First-principles data

hexagonal Ru3Cr (space group P63/mmc) by MGGAC => density of states within about 0.2 eV of the Fermi level 1.028 states/eV per atom
tetragonal PdCo4Hf5 (space group P4/mmm), (101)-oriented surface, 9.2-Å-thick slab by r²SCAN (remark: doubtful) => density of states within about 0.2 eV of the Fermi level 0.617 states/eV per atom, spin polarisation near the Fermi level 37.68 %
tetragonal AgPtY2 (space group P4/mmm) by HSEsol (remark: doubtful) => density of states within about 0.2 eV of the Fermi level 0.615 states/eV per atom
IrNi4 (space group I4/m), (110) surface, 11.9 Å film by LDA => density of states within about 0.2 eV of the Fermi level 1.897 states/eV per atom
orthorhombic PtZrSi2 (space group Cmcm), (001)-oriented surface, 7.8-Å-thick slab by HISS => density of states within about 0.2 eV of the Fermi level 0.370 states/eV per atom
Ru2Rh3Pt4 (space group C2/m) by optB88-vdW => density of states within about 0.2 eV of the Fermi level 1.252 states/eV per atom
ZrAg2In (space group P4mm) by HSE06 => density of states within about 0.2 eV of the Fermi level 0.480 states/eV per atom, mean Fermi velocity 5.545 10⁵ m/s
rhombohedral SnPd4Y2 (space group R-3m), (10-11)-oriented surface, 3.9-Å-thick slab by PBEsol => density of states within about 0.2 eV of the Fermi level 0.565 states/eV per atom
tetragonal In3Zn2 (space group P4/mbm), (100)-oriented surface, 10.8-Å-thick slab by PBEsol (remark: doubtful) => density of states within about 0.2 eV of the Fermi level 0.450 states/eV per atom
tetragonal cesium superoxide, (001)-oriented surface, 7.1-Å-thick slab by PBEsol => density of states within about 0.2 eV of the Fermi level 2.242 states/eV per atom
orthorhombic CuPt2 (space group Cmcm) by HSE06 => density of states within about 0.2 eV of the Fermi level 0.420 states/eV per atom
hexagonal InCuSc (space group P63/mmc), (11-20)-oriented surface, 6.7-Å-thick slab by r²SCAN (remark: doubtful) => density of states within about 0.2 eV of the Fermi level 0.846 states/eV per atom
MnCo2 (space group Cmcm), (010) surface, 6.3 Å film by PBEsol+SOC => density of states within about 0.2 eV of the Fermi level 1.567 states/eV per atom, largest spin moment on one atom 1.099 μB, largest orbital moment on one atom, in size 0.076 μB
rhombohedral Mo2VC2 (space group R-3m), (11-20)-oriented surface, 5.9-Å-thick slab by r2SCAN+SOC => density of states within about 0.2 eV of the Fermi level 0.715 states/eV per atom
tetragonal SnCo2U2 (space group P4/mbm), (100)-oriented surface, 7.2-Å-thick slab by LDA => density of states within about 0.2 eV of the Fermi level 2.218 states/eV per atom, spin polarisation near the Fermi level 40.85 %, largest spin moment on one atom 2.096 μB
Bi4Pt2Rh, (001)-cut slab, about 12 Å thick, orientation given in the ordered crystal's axes, with antimony in place of the outermost bismuth by LDA => density of states within about 0.2 eV of the Fermi level 0.562 states/eV per atom
tetragonal CuPd2Sc (space group I4/mmm) by PBEsol => density of states within about 0.2 eV of the Fermi level 0.318 states/eV per atom, mean Fermi velocity 6.344 10⁵ m/s, shear modulus (Hill average) 58.36 GPa, Young's modulus (Hill average) 155.4 GPa, elastic constant C11 207.3 GPa, elastic constant C12 118.9 GPa
tetragonal Ga3ZnCa (space group I-4m2), (100)-oriented surface, 6.2-Å-thick slab by r2SCAN+D4 (remark: doubtful) => density of states within about 0.2 eV of the Fermi level 0.511 states/eV per atom
tetragonal IrTi2Si2 (space group P4/mbm), (100)-oriented surface, 6.1-Å-thick slab by LDA => density of states within about 0.2 eV of the Fermi level 0.730 states/eV per atom
hexagonal AlYMg (space group P-62m), (10-10)-oriented surface, 6.3-Å-thick slab by LDA => density of states within about 0.2 eV of the Fermi level 1.031 states/eV per atom
tetragonal W5Ta4 (space group I4/mmm) by BEEF-vdW => density of states within about 0.2 eV of the Fermi level 0.612 states/eV per atom
Pb2CGe (space group R3m), (11-20) surface, 6.1 Å film by r2SCAN+D3(BJ) => density of states within about 0.2 eV of the Fermi level 0.316 states/eV per atom
Ti2VSi3 (space group Amm2), (010) surface, 7.5 Å film by HSE06 => density of states within about 0.2 eV of the Fermi level 0.405 states/eV per atom
tetragonal PdPtZr6 (space group I4/mmm), (100)-oriented surface, 4.7-Å-thick slab by r2SCAN+D3(BJ)-ATM (remark: doubtful) => density of states within about 0.2 eV of the Fermi level 0.919 states/eV per atom
AlTi4Sb, (110)-cut slab, about 10 Å thick, orientation given in the ordered crystal's axes, with tantalum in place of the outermost titanium by HSE06 => density of states within about 0.2 eV of the Fermi level 0.757 states/eV per atom
gallium-III, (110)-oriented surface, 14.0-Å-thick slab by LDA (remark: doubtful) => density of states within about 0.2 eV of the Fermi level 0.446 states/eV per atom
tetragonal Ni4Sc5Mg (space group P4/mmm), (101)-oriented surface, 12.4-Å-thick slab by PBEsol => density of states within about 0.2 eV of the Fermi level 0.830 states/eV per atom
monoclinic Bi4In2Ba3 (space group C2/m), (010)-oriented surface, 4.9-Å-thick slab by PBEsol => density of states within about 0.2 eV of the Fermi level 0.397 states/eV per atom
Al2Pd, (110)-cut slab, about 15 Å thick, with cadmium in place of the outermost aluminum by HSE06 (remark: doubtful) => density of states within about 0.2 eV of the Fermi level 0.355 states/eV per atom
orthorhombic Zn2AgLa (space group Pnma), (001)-oriented surface, 10.2-Å-thick slab by r²SCAN => density of states within about 0.2 eV of the Fermi level 0.696 states/eV per atom
tetragonal Ag4CoSc5 (space group P4/mmm), (110)-oriented surface, 9.2-Å-thick slab by PBEsol => density of states within about 0.2 eV of the Fermi level 0.929 states/eV per atom, largest spin moment on one atom 0.000 μB
rhombohedral Al4Pt2Ru (space group R-3m), (11-20)-oriented surface, 10.5-Å-thick slab by MS-PBEl => density of states within about 0.2 eV of the Fermi level 0.437 states/eV per atom